| compound | case | theory | remark | transition level above valence band of In0.5Ga0.5As (+3/+2) [eV] |
|---|---|---|---|---|
| As vacancy near the As-terminated In0.5Ga0.5As(001)/Al2O3 interface | 9.7 Å into the In0.5Ga0.5As from interface 1, the upper As-terminated (001) face of In0.5Ga0.5As against Al2O3, at a site bonded to 2 Ga + 2 In | HISS | one site in one model; a metastable level in HSE06; the same calculation in HSE06 missed its lab check | 0.15 |